| Compound | Symmetry | Case | Functional | Remark | Result |
|---|---|---|---|---|---|
| Bi2NiO6 | P4_2/mnm | element: O, u: Ni 6 | r2SCAN+U with 6 eV on Ni | - | energy to create one oxygen vacancy on a crystal facet -0.35 eV |
| Ni6GaSi | P4/mmm | - | DFT (r2SCAN) | - | incompressibility 220 GPa |
| Mg2TiO4 | P4_322 | gap: HSE06 | the Bethe-Salpeter equation (on r2SCAN's bands, from HSE06's gap) | - | excitation energy of the lowest bright exciton (using the HSE06 band gap) 3.79 eV |
| SrAg2Au | I4/mmm | (1 0 3) face | DFT (r2SCAN) | perhaps lowered by a distortion | γ_surf 0.31 J/m^2 |